Calculated properties

amorphous In-Ga-O with In:Ga = 1:5, Ga atom (with a share of the trapped electrons; neighbours O at 1.90, 1.91 and 1.92 Å; H at 2.17 Å; nearest metal Ga at 2.38 Å; 1.44 Å from the defect) at an O vacancy holding one H (charge -1; as H on metal; the missing O was bonded to 1 In and 2 Ga; nearest metals Ga at 1.4 Å, Ga at 1.6 Å, In at 2.4 Å, Ga at 2.8 Å and Ga at 3.4 Å)
functional: DFT (r2SCAN)
remark: a learned potential made the glass; metals trap two of the electrons, and in HSE06 such forms are almost never as stable as charge +1
gain of s electrons in the atom's sphere (relative to the same atom without the defect): 0.13

amorphous phase of In-Ga-Zn-O with 1:1:2 cation stoichiometry, Ga atom (with a share of the trapped electrons; neighbours O at 1.90, 1.92 and 1.93 Å; nearest metal Ga at 2.54 Å; 1.48 Å from the defect) at an O vacancy (charge 0; the missing O was bonded to 2 Ga and 1 Zn; nearest metals Ga at 1.5 Å, Ga at 1.7 Å, Zn at 2.0 Å, Zn at 3.5 Å and Ga at 3.6 Å)
functional: DFT (r2SCAN)
remark: a learned potential made the glass
gain of s electrons in the atom's sphere (relative to the same atom without the defect): 0.10

amorphous phase of In-Ga-Zn-O with 4:1:1 cation stoichiometry, In atom (with a share of the trapped electrons; neighbours O at 2.12 and 2.16 Å; H at 1.82 Å; nearest metal In at 2.86 Å; 1.44 Å from the defect) at an O vacancy holding one H (charge -1; as H on metal; the missing O was bonded to 3 In; nearest metals In at 1.4 Å, In at 2.2 Å, In at 2.6 Å, In at 3.6 Å and Ga at 3.8 Å)
functional: DFT (r2SCAN)
remark: a learned potential made the glass; metals trap two of the electrons, and in HSE06 such forms are almost never as stable as charge +1; includes a lasting rearrangement of the glass
gain of s electrons in the atom's sphere (relative to the same atom without the defect): 0.22

amorphous In-Zn oxide (In:Zn = 1:5), Zn atom (with a share of the trapped electrons; neighbours O at 1.94, 1.97 and 2.01 Å; nearest metal In at 2.50 Å; 3.86 Å from the defect) at interstitial H (charge -1; as a hydroxyl; nearest metals Zn at 2.5 Å, Zn at 2.6 Å, Zn at 2.6 Å, Zn at 2.7 Å and In at 2.7 Å)
functional: DFT (r2SCAN)
remark: a learned potential made the glass; it may ionize in a larger cell; metals trap two of the electrons, and in HSE06 such forms are almost never as stable as charge +1; includes a lasting rearrangement of the glass
gain of s electrons in the atom's sphere (relative to the same atom without the defect): 0.11

amorphous In-Ga-Zn oxide (In:Ga:Zn = 1:4:1), Ga atom (with a share of the trapped electrons; neighbours O at 1.91, 1.95 and 1.95 Å; nearest metal Ga at 2.48 Å; 4.45 Å from the defect) at an O vacancy holding one H (charge -1; as H on metal; the missing O was bonded to 1 In and 3 Ga; nearest metals Ga at 1.8 Å, Ga at 2.0 Å, In at 2.5 Å, Ga at 2.5 Å and Ga at 3.1 Å)
functional: DFT (r2SCAN)
remark: a learned potential made the glass; metals trap two of the electrons, and in HSE06 such forms are almost never as stable as charge +1
gain of s electrons in the atom's sphere (relative to the same atom without the defect): 0.14

amorphous In-Ga-Zn oxide (In:Ga:Zn = 2:1:3), In atom (with a share of the trapped electrons; neighbours O at 2.09, 2.11, 2.17, 2.29 and 2.49 Å; nearest metal In at 2.72 Å; 2.26 Å from the defect) at an O vacancy holding one H (charge -1; as H on metal; the missing O was bonded to 2 In and 2 Zn; nearest metals In at 1.4 Å, In at 2.3 Å, Zn at 2.4 Å, Zn at 3.1 Å and Zn at 3.1 Å)
functional: DFT (r2SCAN)
remark: a learned potential made the glass; it may ionize in a larger cell; metals trap two of the electrons, and in HSE06 such forms are almost never as stable as charge +1
gain of s electrons in the atom's sphere (relative to the same atom without the defect): 0.08

amorphous In-Zn-O with In:Zn = 5:1, In atom (with a share of the trapped electrons; neighbours O at 2.11, 2.16, 2.34 and 2.53 Å; nearest metal In at 3.01 Å; 1.76 Å from the defect) at an O vacancy (charge 0; the missing O was bonded to 3 In; nearest metals In at 1.8 Å, In at 1.9 Å, In at 2.4 Å, Zn at 3.0 Å and In at 3.8 Å)
functional: DFT (r2SCAN)
remark: a learned potential made the glass
gain of s electrons in the atom's sphere (relative to the same atom without the defect): 0.14

amorphous phase of In-Ga-Zn-O with 2:3:1 cation stoichiometry, In atom (with a share of the trapped electrons; neighbours O at 2.12, 2.18, 2.21 and 2.23 Å; nearest metal Ga at 2.61 Å; 1.56 Å from the defect) at an O vacancy with one H 4.2 Å away (charge -1; as H on metal; the missing O was bonded to 2 In and 2 Ga; the metals nearest to the vacant site are In at 1.6 Å, Zn at 1.8 Å, Ga at 1.9 Å, Ga at 3.1 Å and Ga at 3.6 Å)
functional: DFT (r2SCAN)
remark: a learned potential made the glass; it may ionize in a larger cell; metals trap two of the electrons, and in HSE06 such forms are almost never as stable as charge +1
gain of s electrons in the atom's sphere (relative to the same atom without the defect): 0.14

amorphous phase of In-Ga-Zn-O with 3:1:1 cation stoichiometry, In atom (with a share of the trapped electrons; neighbours O at 2.12, 2.16, 2.31 and 2.39 Å; nearest metal Zn at 3.13 Å; 1.86 Å from the defect) at an O vacancy (charge 0; the missing O was bonded to 4 In; nearest metals In at 1.9 Å, In at 2.3 Å, In at 2.6 Å, In at 2.6 Å and In at 2.8 Å)
functional: DFT (r2SCAN)
remark: a learned potential made the glass; it may ionize in a larger cell
gain of s electrons in the atom's sphere (relative to the same atom without the defect): 0.15

amorphous In-Zn-O with In:Zn = 1:2, Zn atom (with a share of the trapped electrons; neighbours O at 1.87, 1.89 and 1.89 Å; nearest metal Zn at 2.91 Å; 2.4 Å from the defect) at an O vacancy (charge 0; the missing O was bonded to 2 In and 2 Zn; nearest metals In at 1.5 Å, Zn at 1.9 Å, Zn at 2.4 Å, In at 2.5 Å and Zn at 2.9 Å)
functional: DFT (r2SCAN)
remark: a learned potential made the glass; includes a lasting rearrangement of the glass
gain of s electrons in the atom's sphere (relative to the same atom without the defect): 0.06

amorphous In-Zn-O with In:Zn = 1:3, In atom (with a share of the trapped electrons; neighbours O at 2.11, 2.22 and 2.27 Å; nearest metal Zn at 2.72 Å; 1.88 Å from the defect) at an O vacancy holding one H (charge -1; as H on metal; the missing O was bonded to 3 In and 1 Zn; nearest metals Zn at 1.8 Å, In at 1.9 Å, Zn at 2.0 Å, In at 2.8 Å and In at 3.7 Å)
functional: DFT (r2SCAN)
remark: a learned potential made the glass; it may ionize in a larger cell; metals trap two of the electrons, and in HSE06 such forms are almost never as stable as charge +1; includes a lasting rearrangement of the glass
gain of s electrons in the atom's sphere (relative to the same atom without the defect): 0.20

amorphous phase of In-Ga-Zn-O with 1:3:2 cation stoichiometry, Ga atom (with a share of the trapped electrons; neighbours O at 1.87, 1.90 and 1.94 Å; nearest metal Ga at 2.66 Å; 1.6 Å from the defect) at an O vacancy (charge 0; the missing O was bonded to 2 Ga and 1 Zn; nearest metals Ga at 1.5 Å, Ga at 1.6 Å, Zn at 1.9 Å, Ga at 3.5 Å and Zn at 3.5 Å)
functional: DFT (r2SCAN)
remark: a learned potential made the glass
gain of s electrons in the atom's sphere (relative to the same atom without the defect): 0.07